Computed values

KBrF$_6$(11$\bar{2}$0) surface in R$\bar{3}$, 7.6-Å-thick slab
functional: HSE06@PBE
calculated bandgap energy: 5.22 eV

AlGa$_3$As$_4$(11$\bar{2}$0) surface in P3m1, 10.1-Å-thick slab
functional: PBE
calculated bandgap energy: 1.26 eV
expt.: Ga0.75Al0.25As (alloy, F-43m): band gap 1.81 eV (film, 300 K, direct, reflectivity)

wurtzite CdSe(11$\bar{2}$0) surface, 4.3-Å-thick slab
functional: PBE0@PBE
calculated bandgap energy: 3.69 eV
expt.: bulk CdSe (hexagonal, P63mc): band gap 1.74 eV

B1 AgCl
functional: B3LYP
calculated bandgap energy: 2.77 eV
expt.: band gap 3.2 eV (indirect)